Crystal & Case & Theory & Remark & Total Bader charge summed over the adsorbate atoms, net of nuclear charge [e] & VL shift upon adsorption [eV] \\
\hline
Si(OEt)4 adsorbed on fluorinated rutile TiO2(110), with 5.2 terminal F and 5.2 bridging F per nm² & coverage 0.87 per nm², intact & r2SCAN+rVV10 & the surface is metastable, as it has a lower form; a bond of the surface opens & 0.26 & -2.34 \\